Simulation summary

bare TiN(100) surface, reaction [CH3O]* + Ru(chd)(CO)3 → [CH3O]Ru(chd)(CO)2* + CO (Ru(chd)(CO)3 = tricarbonyl(1,3-cyclohexadiene)ruthenium) at a full inhibitor layer of trimethoxy(propyl)silane (bound by Si(nPr)(OMe)3 → SiC5H13O2* + CH3O*; 1.7 per nm²), less one molecule per cell,, supercell area 1.78 nm², p_gas = 10 Pa / transition-state theory on r2SCAN+rVV10 (remark: not checked against measurements; a spectator ligand has slipped on or left its metal; with estimated vibrations) / common logarithm of the net per-site reaction rate in s⁻¹ at 150 °C, competition from other reactions ignored -25.1 / common logarithm of the net per-site reaction rate in s⁻¹ at 250 °C, competition from other reactions ignored -20.9 / common logarithm of the net per-site reaction rate in s⁻¹ at 350 °C, competition from other reactions ignored -17.9
non-crystalline SiO2 with 4.1 surface OH groups per square nanometer, reaction O-H* + CCTBA → O-Co2(CO)6(C6H10·H)* (CCTBA = dicobalt hexacarbonyl tert-butylacetylene) at a full inhibitor layer of (dimethylamino)trimethylsilane (bound by SiMe3(NMe2) + H* → SiC3H9* + C2H7N; 2.8 per nm²), A = 1.45 nm² per cell / r2SCAN+rVV10 (remark: not checked against measurements; a structure isn't fully relaxed; from a constrained structure, not a true saddle; one patch of a glass that a learned potential made; other bonds change too; the slab has a lower form) / ΔE‡ relative to the separated reactants 3.63 eV / surface reaction barrier starting from the adsorbed state 4.26 eV / increase in TS energy caused by the inhibitor, relative to the uninhibited surface, each at its best site 3.28 eV